First-principles data

NaLi2AsO4 (Pmn2_1), (110)-oriented surface, 8.4-Å-thick slab; PBEsol; surface energy: 0.5 J/m²
CaPdIn2 (Cmcm), (001) surface, 3.9 Å film; vdW-DF3-opt1 (remark: doubtful: it includes the strain energy of another functional's geometry); surface energy: 1.2 J/m²
NbRh4Al5 (P4/mmm), (110)-oriented surface, 4.2-Å-thick slab; r2SCAN+D3(BJ) (remark: doubtful: it includes the strain energy of another functional's geometry); surface energy: 2.4 J/m²
Hf2RuSi2 (P4/mbm), (100)-oriented surface, 18.8-Å-thick slab; HSE12s (remark: doubtful: it includes the strain energy of another functional's geometry); surface energy: 2.6 J/m²
LaRhSb2 (P4/nmm), (101)-oriented surface, 12.0-Å-thick slab; PBEsol; surface energy: 0.8 J/m²
Pb4SnS5 (C2/m), (010)-oriented surface, 6.2-Å-thick slab; r2SCAN+rVV10; surface energy: 0.7 J/m²
FeCoPt (I4mm), (100)-oriented surface, 6.7-Å-thick slab; HSE12s (remark: doubtful: it includes the strain energy of another functional's geometry); surface energy: 2.0 J/m²
ScHfSn (P4/nmm), (100)-oriented surface, 8.4-Å-thick slab; r2SCAN; surface energy: 1.6 J/m²
Zr2Mo2C3 (R3m), (11-20)-oriented surface, 7.9-Å-thick slab; PBEsol; surface energy: 2.8 J/m²
Hf2Te (C2/m), (100)-oriented surface, 7.5-Å-thick slab; PET-OMAD-S (machine-learned potential); surface energy: 0.9 J/m²
WSi2C3 (Imm2), (010)-oriented surface, 9.6-Å-thick slab; r2SCAN+SOC (remark: doubtful: it includes the strain energy of another functional's geometry); surface energy: 1.5 J/m²
CaZnSn (F-43m), (110) surface, 4.7 Å film; HSE06 (remark: doubtful: it includes the strain energy of another functional's geometry); surface energy: 0.8 J/m²
Li4UO5 (I4/m), (110)-oriented surface, 4.7-Å-thick slab; r2SCAN; surface energy: 0.6 J/m²
PdAuAg4 (C2/m), (100)-oriented surface, 12.8-Å-thick slab; EAM (force field); surface energy: 1.1 J/m²
Ta2RuPt (I4/mmm), (100)-oriented surface, 8.1-Å-thick slab; r2SCAN; surface energy: 3.0 J/m²
PtNiAgAl3 (P3m1), (11-20)-oriented surface, 4.3-Å-thick slab; HSE06 (remark: doubtful: it includes the strain energy of another functional's geometry); surface energy: 1.5 J/m²